DFT results

Task: estimate the DFT-PBE result for L10 PdAu (space group P4/mmm) (remark: doubtful: it includes the strain energy of another functional's geometry).
Answer: ΔH_mix from the Fm-3m end members Pd and Au -81.30 meV per atom